DFT-HSE06 predicts that GaZn4Pt2Si (No. 187) has a density of states within about 0.4 eV of the Fermi energy of 0.129 states/eV per atom.
DFT-PBEsol predicts that AlFe4VSi2 (No. 160) (-2.4% uniaxial strain along [0001]) has a density of states within about 0.4 eV of the Fermi energy of 0.504 states/eV per atom, a strain energy per atom of 7.702 meV atom⁻¹ and a uniaxial stress (tension positive) of -9.843 GPa.
DFT-PBEsol predicts that Co3Ru2Si10 (No. 166) has a density of states within about 0.4 eV of the Fermi energy of 0.397 states/eV per atom.
DFT-r2SCAN predicts that La2Mn2O5 (Pbam) (on the lattice of La2Cu2O5) has a density of states within about 0.4 eV of the Fermi energy of 0.138 states/eV per atom, a spin polarisation near the Fermi level of 64.91 % and a largest on-site spin moment of 3.825 Bohr magnetons.
HISS predicts that CoFeBaP2 (No. 22) has a density of states within about 0.4 eV of the Fermi energy of 0.270 states/eV per atom.
DFT-PBEsol predicts that Al3PtIrMo3 (No. 143) (P3 order with 58% unlike pairs) has a density of states within about 0.4 eV of the Fermi energy of 0.776 states/eV per atom, a maximum zone-centre phonon frequency ω_max of the modelled cell of 477.5 cm⁻¹ and a ΔE relative to the R3 configuration of -7.009 meV atom⁻¹.
r2SCAN+SOC predicts that InTlHf2Sc4 (No. 123) (+1.5% biaxial strain in the (001) plane, other dimensions held) has a density of states within about 0.4 eV of the Fermi energy of 0.969 states/eV per atom.
DFT-r2SCAN gives T1-pentamolybdenum trisilicide (at 2 GPa) a density of states within about 0.4 eV of the Fermi energy of 0.603 states/eV per atom.
DFT (LDA) gives In12Mn (No. 204) (at 2 GPa) a density of states within about 0.4 eV of the Fermi energy of 0.526 states/eV per atom, a spin polarisation near the Fermi level of -19.08 % and a largest on-site spin moment of 3.310 Bohr magnetons.
TPSS predicts that Ga2Co3Mn (No. 164) has a density of states within about 0.4 eV of the Fermi energy of 0.615 states/eV per atom, a spin polarisation near the Fermi level of 36.08 % and a largest on-site spin moment of 2.950 Bohr magnetons.
MS2 predicts that La2CoGa8 (P4/mmm) has a density of states within about 0.4 eV of the Fermi energy of 0.400 states/eV per atom.
DFT-PBEsol predicts that Si6CSn4Ge (P1) (-0.5% biaxial strain in the (010) plane) has a density of states within about 0.4 eV of the Fermi energy of 0.111 states/eV per atom, a strain energy per atom of 0.599 meV atom⁻¹ and an average in-plane normal stress (+ tensile, − compressive) of -0.837 GPa.
SG4 predicts that ScAuAl (P-62c) has a density of states within about 0.4 eV of the Fermi energy of 0.451 states/eV per atom.
DFT-HSE06 predicts that Al4PtNiIr4Mn2Ti4 (No. 121) (on the lattice of Hf4Mn2Ir4NiPtAl4) has a density of states within about 0.4 eV of the Fermi energy of 0.227 states/eV per atom.
rVV10 gives TiNiSi-type PtTiGe (-2.25% biaxial strain in the (001) plane) (remark: doubtful: the average over energy may be far from the value at the Fermi level itself, and can even change the other way) a density of states within about 0.4 eV of the Fermi energy of 0.472 states/eV per atom.
DFT (LDA) predicts that Sb2As2Te3 (No. 6) (at 1.5 GPa) has a density of states within about 0.4 eV of the Fermi energy of 0.181 states/eV per atom.
SOGGA predicts that Zn2Cd4S3Se3 (No. 12) has a density of states within about 0.4 eV of the Fermi energy of 0.213 states/eV per atom.
DFT-PBEsol gives Zn2LaSrSi2 (No. 51) a density of states within about 0.4 eV of the Fermi energy of 0.506 states/eV per atom and a ΔE relative to the P-3m1 configuration of 23.11 meV atom⁻¹.
DFT-HSE06 predicts that Zn2Mn3Y3N2 (No. 166) has a density of states within about 0.4 eV of the Fermi energy of 0.314 states/eV per atom, a spin polarisation near the Fermi level of 20.53 % and a largest on-site spin moment of 3.970 Bohr magnetons.
DFT-HSE06 predicts that ordered HfZrMo0.75W0.25Ir (No. 215) has a density of states within about 0.4 eV of the Fermi energy of 0.642 states/eV per atom.
DFT-r2SCAN gives ZnNiFe2C (No. 123) (spins parallel) a density of states within about 0.4 eV of the Fermi energy of 0.561 states/eV per atom, a spin polarisation near the Fermi level of -44.03 % and a largest on-site spin moment of 2.334 Bohr magnetons.
DFT-r2SCAN predicts that Ti2CaO4 (No. 63) (+1% biaxial strain in the (001) plane) has a density of states within about 0.4 eV of the Fermi energy of 0.431 states/eV per atom, a strain energy per atom of 2.176 meV atom⁻¹ and an average in-plane normal stress (+ tensile, − compressive) of 3.377 GPa.
DFT-PBEsol gives Cu2Ni3Co3Nb4 (No. 6) (+0.8% biaxial strain in the (001) plane) a density of states within about 0.4 eV of the Fermi energy of 1.249 states/eV per atom, a strain energy per atom of 2.068 meV atom⁻¹ and an average in-plane normal stress (+ tensile, − compressive) of 3.249 GPa.
DFT-r2SCAN predicts that Ir5Hf3 (No. 55) (remark: doubtful: the average over energy may be far from the value at the Fermi level itself, and can even change the other way) has a density of states within about 0.4 eV of the Fermi energy of 0.384 states/eV per atom.